Computed values

Q: What does DFT (r2SCAN) give for the (11-20) surface of WMoCr in P3m1 (6.5 Å film) (remark: doubtful)?
A: The average DOS within approximately ±0.2 eV of the Fermi level is 0.909 states/eV per atom.

Task: estimate the r2SCAN+SOC result for the (101) face of Zr4IrPt in No. 124 (8.4 Å slab).
Answer: average DOS within approximately ±0.2 eV of the Fermi level 1.037 states/eV per atom

Q: What does DFT (PBEsol) give for W3Mo2 in No. 166?
A: The average DOS within approximately ±0.2 eV of the Fermi level is 0.492 states/eV per atom.

Task: estimate the DFT (PBEsol) result for a (001) film of Ti4CSb2 (thickness t ≈ 14 Å (ordered-cell indices), Hf substitution at the outermost Ti sites).
Answer: average DOS within approximately ±0.2 eV of the Fermi level 0.700 states/eV per atom

Task: estimate the DFT (PBEsol) result for the (110) surface of ZrTi2C3 in I4/mmm (6.7 Å film).
Answer: average DOS within approximately ±0.2 eV of the Fermi level 0.223 states/eV per atom

Task: estimate the DFT (PBEsol) result for the (10-10) face of Zr2TiN in No. 194 (11.0 Å slab).
Answer: average DOS within approximately ±0.2 eV of the Fermi level 1.253 states/eV per atom

Task: estimate the WC result for Ca2Pd2Cu in No. 71.
Answer: average DOS within approximately ±0.2 eV of the Fermi level 0.342 states/eV per atom

Q: What does DFT (LDA) give for the (001) surface of W2Mo in I4/mmm (9.4 Å film)?
A: The average DOS within approximately ±0.2 eV of the Fermi level is 1.094 states/eV per atom.

Task: estimate the optB88-vdW result for TiNbCAs in No. 164.
Answer: average DOS within approximately ±0.2 eV of the Fermi level 0.257 states/eV per atom

Q: What does DFT (PBEsol) give for a (100) film of RuRh8 (thickness ≈ 8 Å, indexed as {110} in the underlying cubic cell)?
A: The average DOS within approximately ±0.2 eV of the Fermi level is 1.423 states/eV per atom.

Q: What does WC give for the (11-20) surface of PtNiAl3 in P3m1 (8.2 Å film)?
A: The average DOS within approximately ±0.2 eV of the Fermi level is 0.374 states/eV per atom.

Q: What does DFT (LDA) give for the (001) face of scandium monosilicide (ScSi) in No. 62 (7.9 Å slab)?
A: The average DOS within approximately ±0.2 eV of the Fermi level is 0.918 states/eV per atom.

Task: estimate the LDA (VWN) result for the (100) face of Rh8Sn in No. 139 (8.1 Å slab).
Answer: average DOS within approximately ±0.2 eV of the Fermi level 1.792 states/eV per atom

Q: What does DFT (PBEsol) give for the (110) face of FePd3Cu in No. 63 (7.6 Å slab)?
A: The average DOS within approximately ±0.2 eV of the Fermi level is 0.714 states/eV per atom and the largest on-site spin moment is 3.308 μ_B.

Q: What does DFT (r2SCAN) give for the (11-20) surface of Ti2Ir3Sn2 in R3m (6.6 Å film)?
A: The average DOS within approximately ±0.2 eV of the Fermi level is 0.496 states/eV per atom.

Q: What does r2SCAN-L give for the (10-10) face of Fr2BiF6 in No. 164 (11.4 Å slab) (remark: doubtful: the average over energy may be far from the value at the Fermi level itself, and can even change the other way)?
A: The average DOS within approximately ±0.2 eV of the Fermi level is 0.576 states/eV per atom.

Task: estimate the hybrid DFT (HSE06) result for the (010) face of CoGa2 in No. 63 (12.6 Å slab).
Answer: average DOS within approximately ±0.2 eV of the Fermi level 0.209 states/eV per atom

Q: What does hybrid DFT (HSE06) give for Nb2VC2 in No. 12?
A: The average DOS within approximately ±0.2 eV of the Fermi level is 0.292 states/eV per atom.

Q: What does hybrid DFT (HSE06) give for PdAu2Sn6 in No. 12?
A: The average DOS within approximately ±0.2 eV of the Fermi level is 0.337 states/eV per atom.

Q: What does DFT (r2SCAN) give for HgSb2 in No. 141 (remark: doubtful)?
A: The average DOS within approximately ±0.2 eV of the Fermi level is 0.349 states/eV per atom.

Q: What does r2SCAN+D3(BJ)-ATM give for the (11-20) surface of YGaGe in P3m1 (8.2 Å film)?
A: The average DOS within approximately ±0.2 eV of the Fermi level is 0.400 states/eV per atom.

Task: estimate the HISS result for a (100) film of CaAgCuSi2 (~8 Å thick).
Answer: average DOS within approximately ±0.2 eV of the Fermi level 0.240 states/eV per atom

Task: estimate the DFT (PBEsol) result for a (001) film of PdNi (around 9 Å thick, {311} surface in the parent cubic setting, substitutional Pt on the outermost Pd sites).
Answer: average DOS within approximately ±0.2 eV of the Fermi level 1.510 states/eV per atom, spin polarisation in the vicinity of the Fermi level -60.58 % and largest on-site spin moment 0.791 μ_B

Q: What does HISS give for Ti2Ag in No. 139?
A: The average DOS within approximately ±0.2 eV of the Fermi level is 0.349 states/eV per atom and the average Fermi velocity is 5.676 10⁵ m/s.

Task: estimate the DFT (PBEsol) result for the (10-11) face of Nb2Co3Zn2 in No. 166 (10.7 Å slab).
Answer: average DOS within approximately ±0.2 eV of the Fermi level 0.575 states/eV per atom and largest on-site spin moment 0.000 μ_B

Q: What does WC give for the (100) face of Zr6PdIn in No. 139 (4.4 Å slab)?
A: The average DOS within approximately ±0.2 eV of the Fermi level is 1.276 states/eV per atom.

Task: estimate the HSE03 result for the (10-11) face of AlB2-type hafnium diboride (10.6 Å slab).
Answer: average DOS within approximately ±0.2 eV of the Fermi level 0.212 states/eV per atom

Q: What does DFT (LDA) give for Y3AgCu2 in No. 123?
A: The average DOS within approximately ±0.2 eV of the Fermi level is 0.587 states/eV per atom.

Q: What does DFT (r2SCAN) give for the (101) face of Ta2Ru3Al in No. 123 (8.8 Å slab)?
A: The average DOS within approximately ±0.2 eV of the Fermi level is 0.588 states/eV per atom.

Task: estimate the DFT (LDA) result for the (001) face of La2Pd2Au3 in No. 12 (13.4 Å slab).
Answer: average DOS within approximately ±0.2 eV of the Fermi level 0.535 states/eV per atom

Task: estimate the DFT (LDA) result for the (0001) face of BaPb3 in No. 166 (14.2 Å slab).
Answer: average DOS within approximately ±0.2 eV of the Fermi level 0.544 states/eV per atom

Task: estimate the r2SCAN+SOC result for the (100) face of NbSn2 in No. 139 (3.6 Å slab).
Answer: average DOS within approximately ±0.2 eV of the Fermi level 1.197 states/eV per atom